DFT results

* CoFe5Rh2 [#131]: MACE-MPA-0 (machine-learned potential) volume 12.7 Å³/atom
* NiAs-type PtSn [#194]: LAK density of states within about 0.2 eV of the Fermi level 0.356 states/eV per atom, mean Fermi velocity 10.18 10⁵ m/s
* Ca2HP [#129]: DFT-r2SCAN shear modulus (Hill average) 38.13 GPa, Young's modulus (Hill average) 92.99 GPa, elastic constant C11 91.98 GPa, elastic constant C12 41.91 GPa, elastic constant C13 19.27 GPa
* Co2Ni2RuSi10 [#160]: DFT-r2SCAN volume 13.1 Å³/atom
* AlMn4Ti [#216], (111) biaxial strain, ε = -1.5%: DFT-r2SCAN reflectance at 589 nm 68.20 %, refractive index at 589 nm 3.521, extinction coefficient at 589 nm 4.884, refractive index at 193 nm 0.875, extinction coefficient at 193 nm 2.482
* Co4Sb3SnZr8 [#8]: PET-OMat-S (machine-learned potential) shear modulus (Hill average) 54.47 GPa, Young's modulus (Hill average) 140.7 GPa, Poisson's ratio (Hill average) 0.291, longitudinal speed of sound in a polycrystal 4.950 km/s, transverse speed of sound in a polycrystal 2.687 km/s, elastic Debye temperature 329.2 K
* ordered TaTe1.75S0.25 [#6], (001) biaxial strain, ε = +4.5%: r2SCAN+D3(BJ) longest distance from Ta to its first shell of neighbours 2.865 Å, strain normal to the (001) plane -2.671 %
* Al2Ni3Rh3 [#47], in the unit cell of Pt3Rh3Al2: DFT-HSE06 density of states within about 0.2 eV of the Fermi level 0.365 states/eV per atom, spin polarisation near the Fermi level -10.52 %, largest spin moment on one atom 0.996 μB
* layered LiCrO2 [R-3m], +1.6% uniaxial strain along [0001]: DFT-PBEsol (remark: not the ground state) mean electron effective mass 1.17 m_e
* AlLa2Si2 [#71]: DFT-HSE06 lowest optical phonon at the zone centre (negative if imaginary) 115.7 cm⁻¹
* Pt2CoRu5Al8 [I4/mmm], -1% biaxial strain in the (100) plane: CHGNet 0.3.0 (machine-learned potential) volume 13.5 Å³/atom
* GeHgSe [#31], (001) biaxial strain, ε = +1.2%: DFT-r2SCAN (remark: doubtful: it relaxed to a cell whose proportions differ from the given one's by over 8%) volume 28.2 Å³/atom